Computed values

| compound | space group | method | threshold energy for direct absorption of 1 per micrometer [eV] | calculated excess of the optical onset over the energy gap [eV] | threshold energy for direct absorption of 10 per micrometer [eV] | direct optical absorption coefficient α at λ = 589 nm [per μm] | photovoltaic efficiency limit of a 0.5 μm film from direct optical transitions [%] |
|---|---|---|---|---|---|---|---|
| Y(SH)3 | P63/m | r²SCAN shifted to the HSE06 gap | 4.13 | 0.91 | 4.59 | 0.00 | 0.1 |
| C₂₄H₂₆N₂O₁₈ | P1̄, triclinic | r²SCAN+rVV10 shifted to the HSE06 gap | 4.23 | 0.04 | 4.34 | 0.00 | 0.0 |
| Be₂K₂Rb₄O₅ | C2/m, monoclinic | r²SCAN shifted to the HSE06 gap | 4.22 | 0.58 | 5.51 | 0.00 | 0.0 |
| LiEuF4 | I41/a | r²SCAN shifted to the HSE06 gap | 5.43 | 0.00 | 6.92 | 0.00 | 0.0 |
| LiI·H₂O | Pmma, orthorhombic | r²SCAN+rVV10 shifted to the HSE06 gap | 5.15 | 0.34 | 5.83 | 0.00 | 0.0 |
| RaC2O4·H2O | C2/m | r²SCAN shifted to the HSE06 gap | 5.20 | 0.29 | 6.57 | 0.00 | 0.0 |
| Cs4KF5 | I4/m | r²SCAN shifted to the HSE06 gap | 7.65 | 0.33 | 8.34 | 0.00 | 0.0 |
| UCl₃·7H₂O | P1̄, triclinic | r²SCAN+rVV10 shifted to the HSE06 gap | 2.95 | 0.16 | 7.56 | 0.00 | 3.4 |